Calculated properties

hexagonal Y3(SeO3)4F (P6_3) by r2SCAN shifted to the HSE06 gap → real part of the refractive index at 589 nm with the electric field perpendicular to c 1.80, refractive index along the c axis at 589 nm 1.83
double perovskite Ca2FeOsO6 by r2SCAN+U shifted to the HSE06 gap → refractive index along the c axis at 589 nm 2.58, RI (589 nm, ⊥ bc plane) 2.60, nb(589 nm) 2.63